GaAlSb2 (Pmm2); GGA-PBEsol; V/N 29 Å^3/atom
Lu2Ni4InSi3 (P-4m2); SevenNet-l3i5 (machine-learned potential); V/N 15 Å^3/atom